Calculated properties

With r2SCAN, we obtain for SmAgSi (P-62m, No. 189) an optical dielectric constant (real part, 633 nm) of 9.7 and an imaginary dielectric function ε2(633 nm) of 18. Calculations on Pd2HfIn (Fm-3m, No. 225) with r2SCAN yield an optical dielectric constant (real part, 633 nm) of -3.2 and an imaginary dielectric function ε2(633 nm) of 7.7. Calculations on ScRh4Ge6 (I-42m, No. 121) with r2SCAN yield an optical dielectric constant (real part, 633 nm) of 15 and an imaginary dielectric function ε2(633 nm) of 18. With r2SCAN+rVV10, we obtain for YScSb (I4/mmm, No. 139) an optical dielectric constant (real part, 633 nm) of 3.8 and an imaginary dielectric function ε2(633 nm) of 8.1. Calculations on La3Ni4Ga7 (C2/m, No. 12) with r2SCAN yield an optical dielectric constant (real part, 633 nm) of -6.3 and an imaginary dielectric function ε2(633 nm) of 22. With r2SCAN, we obtain for Sr3LaAu4 (Im-3m, No. 229) an optical dielectric constant (real part, 633 nm) of -9.1 and an imaginary dielectric function ε2(633 nm) of 4.7. With r2SCAN, we obtain for TiFe2Rh (F-43m) an optical dielectric constant (real part, 633 nm) of 1.6 and an imaginary dielectric function ε2(633 nm) of 29. With r2SCAN, we obtain for Mn3Ge (Pm-3n, No. 223) an optical dielectric constant (real part, 633 nm) of 2.7 and an imaginary dielectric function ε2(633 nm) of 16. Calculations on LaCuP (P-6m2, No. 187) with r2SCAN yield an optical dielectric constant (real part, 633 nm) of 9.2 and an imaginary dielectric function ε2(633 nm) of 15. Calculations on Zr2Si2TeS (P4mm) with r2SCAN yield an optical dielectric constant (real part, 633 nm) of 9.1 and an imaginary dielectric function ε2(633 nm) of 13. Calculations on Mg4Pt2Au (R-3m, No. 166) with r2SCAN yield an optical dielectric constant (real part, 633 nm) of -15 and an imaginary dielectric function ε2(633 nm) of 17. With r2SCAN, we obtain for TiNbMn (Imma) an optical dielectric constant (real part, 633 nm) of -1.3 and an imaginary dielectric function ε2(633 nm) of 33. Calculations on TiCo6Al (P4/mmm, No. 123) with r2SCAN yield an optical dielectric constant (real part, 633 nm) of -7.1 and an imaginary dielectric function ε2(633 nm) of 31. With r2SCAN, we obtain for Ga2Sn (P6_3/mmc, No. 194) an optical dielectric constant (real part, 633 nm) of -59 and an imaginary dielectric function ε2(633 nm) of 17. With r2SCAN+rVV10, we obtain for Ag2Hg2I3 (C2/m, No. 12) an optical dielectric constant (real part, 633 nm) of 4.7 and an imaginary dielectric function ε2(633 nm) of 2.7. Calculations on Sr4LaY3Te8 (R-3m, No. 166) with r2SCAN+rVV10 yield an optical dielectric constant (real part, 633 nm) of 2.4 and an imaginary dielectric function ε2(633 nm) of 1.9. Calculations on MgAg2In (P4/mmm, No. 123) with r2SCAN yield an optical dielectric constant (real part, 633 nm) of -14 and an imaginary dielectric function ε2(633 nm) of 24. Calculations on RuRh2IrGa4 (R-3m, No. 166) with r2SCAN yield an optical dielectric constant (real part, 633 nm) of 4.3 and an imaginary dielectric function ε2(633 nm) of 18. Calculations on Bi4As3 (R-3m, No. 166) with r2SCAN+rVV10 yield an optical dielectric constant (real part, 633 nm) of -38 and an imaginary dielectric function ε2(633 nm) of 22. With r2SCAN, we obtain for BaSrCa2Pt (P4/mmm, No. 123) an optical dielectric constant (real part, 633 nm) of -6.2 and an imaginary dielectric function ε2(633 nm) of 7.1. With r2SCAN, we obtain for La2NiIr (Amm2, No. 38) an optical dielectric constant (real part, 633 nm) of 1.0 and an imaginary dielectric function ε2(633 nm) of 27. With r2SCAN, we obtain for Ta2Se2S (P21/m) an optical dielectric constant (real part, 633 nm) of 9.5 and an imaginary dielectric function ε2(633 nm) of 7.0. Calculations on WNi3 (Pmmn) with r2SCAN yield an optical dielectric constant (real part, 633 nm) of 11 and an imaginary dielectric function ε2(633 nm) of 39. Calculations on ErPd2Sn (Fm-3m, No. 225) with r2SCAN yield an optical dielectric constant (real part, 633 nm) of -6.6 and an imaginary dielectric function ε2(633 nm) of 14.